r2SCAN+rVV10 predicts that Cs2Bi2NpS6 (C2/m) has an atomic volume of 31.9 Å3/atom.